Formula  Space group  Method  Result
skutterudite CeFe4As12  -  r²SCAN  logarithmic volume derivative of the magnetic moment 7.22; K 126 GPa
cubic (NH$_4$)$_2$ReBr$_6$  Fm-3m  HSE  theoretical E$_g$ (direct) 2.73 eV
orthorhombic Cs$_3$Na$_2$Br$_5$  Immm  r²SCAN+rVV10 shifted to the HSE06 gap  lowest photon energy with direct absorption coefficient α$_{dir}$ ≥ 1 μm⁻¹ 5.50 eV; theoretical absorption onset energy minus bandgap 0.12 eV; lowest photon energy with direct absorption coefficient α$_{dir}$ ≥ 10 μm⁻¹ 6.33 eV; direct absorption coefficient at 589 nm 0.00 per μm; maximum theoretical PV efficiency for a 0.5-micrometer-thick absorber (direct absorption only) 0.0 %
monoclinic CaIn$_2$SnTe$_4$  P2/m  HSE  theoretical fundamental gap including spin–orbit effects 0.00 eV
Mg2GeBi  R3m  r²SCAN+rVV10  mean atoms-in-molecules (AIM) charge on Mg 1.55 e; mean atoms-in-molecules (AIM) charge on Ge -1.89 e; mean atoms-in-molecules (AIM) charge on Bi -1.21 e
monoclinic K$_3$Sr$_2$OsO$_6$  C2/m  r²SCAN  formation enthalpy -2.01 eV per atom
monoclinic Zr(Se$_2$O$_5$)(SeO$_4$)  Cc  r²SCAN  m$_e$* 2.00 m_e
rhombohedral NaLi$_3$BaB$_6$O$_{12}$  R-3  r²SCAN  V/N 10.4 Å³/atom
tetragonal Sc$_{12}$HfIn$_3$  P4/mmm  r²SCAN  V/N 23.4 Å³/atom
hexagonal LaFe$_2$Al$_9$  P6/mmm  r²SCAN  stiffness coefficient c$_{11}$ 157 GPa; stiffness coefficient c$_{12}$ 70.9 GPa; stiffness coefficient c$_{13}$ 55.6 GPa; stiffness coefficient c$_{33}$ 156 GPa; stiffness coefficient c$_{44}$ 80.1 GPa
orthorhombic TcF$_6$  -  r²SCAN+rVV10  shortest Tc–F distance 1.82 Å
hexagonal ScZrSi  P-62m  r²SCAN  B$_0$ 110 GPa
CaNiAs2O7  P21/c  r²SCAN+U shifted to the HSE06 gap  long-wavelength limit of the optical refractive index n$_∞$ 1.77; ε$_∞$ 3.12; index of refraction at 589 nm 1.79; zero-frequency electronic birefringence Δn(0) 0.035; birefringence value (Δn) at λ = 589 nm 0.037; constringence 45
orthorhombic CrAu$_6$Al$_2$  Fmmm  r²SCAN  N_3d(E$_F$) of Cr in states/(eV·Cr atom) 0.48; N_5d(E$_F$) of Au in states/(eV·Au atom) 0.057; N_3p(E$_F$) of Al in states/(eV·Al atom) 0.24
tetragonal MnGeO$_4$  I4$_1$md  r²SCAN+U  ratio of bulk modulus to shear modulus 1.77; longitudinal sound velocity 8.77 km/s; transverse speed of sound 4.98 km/s; mean sound velocity v$_m$ 5.53 km/s; Debye temperature (Θ$_D$) 783 K; κ$_{min}$ 2.4 W/mK
trigonal KZnAsCl$_6$  P312  r²SCAN+rVV10  effective mass of holes in the a–b plane 16 m_e; m$_h$* along c 12 m_e